DFT results

transition-state theory on RPBE//r2SCAN+rVV10 run on clean Si(001)-(2×1) under +1.5% biaxial strain, reaction AsH3(g) → AsH2* + H* (dissociative adsorption) at the two atoms of one dimer (bare Si and bare Si), 2.44 nm² supercell (remark: r2SCAN+rVV10 missed its lab check on barriers) finished: log10[k(800 °C)/s⁻¹], starting from the adsorbed state = 10.7, log10[k(1000 °C)/s⁻¹], starting from the adsorbed state = 11.0
RPBE//rev-vdW-DF2 run on reaction RuCp2* + H* → Ru(Cp)* + CpH* on Ru(0001) (remark: this method puts whole depositions too far uphill) finished: Δ_rE for separately adsorbed species = -1.24 eV
r2SCAN on HSE06 geometries run on wurtzite ZnO (space group P63mc), Ag on Zn's site, charge 0, spin 1/2, about C3v symmetry, nucleus: Zn with 4 O at 1.94 to 1.98 Å, 3.3 Å from the atom with the most spin, mean of 6 alike finished: ⁶⁷Zn electric quadrupole coupling e²qQ/h = -5.52 MHz, Voronoi spin population of the atom = 0.000 electrons
r2SCAN+rVV10//rev-vdW-DF2 run on reaction Ir(acac)* + H* → Ir* + Hacac* on Si-terminated IrSi(011) (axes b < a < c), Hacac: acetylacetone (enol), acac: acetylacetonate (remark: this method puts whole depositions too far uphill) finished: Δ_rE for separately adsorbed species = 0.72 eV
ωB97M-V//r2SCAN+rVV10 run on YF3 (010) surface, reaction Y* + 3 F* + Hacac(g) → Y vacancy + YF2(acac)(g) + HF(g) at a top Y atom (originally bonded to 8 F), 1.66 nm² supercell (remark: r2SCAN+rVV10 missed its lab check on which materials etch) finished: energy change of the overall reaction per etched atom = 5.77 eV
rev-vdW-DF2 run on β-Si3N4(0001) with 6.0 NH2 and 6.0 NH per nm², band of the wag of NH2 bonded to Hf and Si (the 3rd highest in wavenumber of 3 such; one mode per cell) at the reacting site before the step N-HfCl3* + NH3 → N-HfCl2(NH2)* + HCl (earlier: HfCl4 binds at N-H and loses Cl as HCl), 1.5 nm² cell (remark: not checked against measurements; less sure, as it couples to atoms that were held) finished: IR intensity per cell with the field normal to the surface = 12 km/mol
harmonic transition-state theory on rev-vdW-DF2 run on reaction SiClF2* → SiClF* + F* on Ru/Si-terminated CsCl-type RuSi(110) (remark: this method missed its lab check on barriers) finished: decadic logarithm of the forward rate coefficient in s⁻¹ at 200 °C = 0.2, decadic logarithm of the forward rate coefficient in s⁻¹ at 300 °C = 2.3, decadic logarithm of the forward rate coefficient in s⁻¹ at 400 °C = 3.9, lg(k_rev/s⁻¹) at 300 °C, site-normalised, unit coverages = 8.7
optB88-vdW//rev-vdW-DF2 run on Cl-transfer step from adsorbed AlH2Cl to the Ir(111) surface, AlH2Cl* → AlH2* + Cl* (remark: this method puts whole depositions too far uphill; a bond is so stretched that an adsorbate may be little more than its pieces) finished: Δ_rE for separately adsorbed species = 1.09 eV